Q: What does HSE06 give for RbNa₂TaSe₄ [I4̄2m] (pressure: 2 GPa)?
A: The calculated bandgap energy is 2.87 eV.

Task: estimate the HSE06 result for rock salt magnesium selenide (+3.6% [110]/[001] shear strain).
Answer: calculated minimum direct band gap 3.404 eV, total energy per atom referenced to zero strain 3.834 meV atom⁻¹ and shear stress τ 1.686 GPa
As measured, unstrained MgSe (zinc blende, F-43m) has a band gap of 4.05 eV (300 K).

Task: estimate the HSE06 result for La₂PdCu [Amm2].
Answer: average DOS within approximately ±0.2 eV of the Fermi level 0.755 states/eV per atom, mean Fermi velocity ⟨v_F⟩ 3.749 10⁵ m/s, G_VRH 12.88 GPa, VRH Young's modulus 35.82 GPa, Poisson's ratio from the Hill-averaged bulk and shear moduli 0.390 and longitudinal sound velocity v_l (polycrystalline) 3.157 km/s

Q: What does r2SCAN give for Rb₂Ag₂ThS₄ [C2/m] (in the K₂Ag₂ThS₄ lattice) (remark: without LO-TO splitting)?
A: The top zone-centre optical mode is 295 1/cm.